First-principles data

When Ga replacing In near the interface of an amorphous HfO2 layer on amorphous In2O3 (3.1 Å from interface 1 on the amorphous In2O3 side) is calculated with TASK (remark: one site in one model; a metastable level in HSE06; the glass itself may hold the carrier; the same calculation in HSE06 missed its lab check), the transition level above valence band of amorphous In2O3 (+2/+1) is 1.08 eV and the transition level above valence band of amorphous In2O3 (+1/0) is 0.65 eV.